Calculated properties

Mg5Cu4Ge (space group P321), (0001) surface by DFT (r2SCAN) → surface energy 0.69 J/m²